First-principles data

Compound	Space group	Functional	Shear modulus (Hill average) [GPa]	Young's modulus (Hill average) [GPa]	Highest zone-centre vibration of the computed cell [cm⁻¹]	Energy of mixing from YVO4 and YNbO4 in the I41/amd structure [meV/atom]	Poisson's ratio (Hill average)	Longitudinal speed of sound in a polycrystal [km/s]
VNbY2O8	I-4m2, #119	PET-MAD-S 1.6 (machine-learned potential)	47.70	127.7	898.2	0.693	0.339	6.618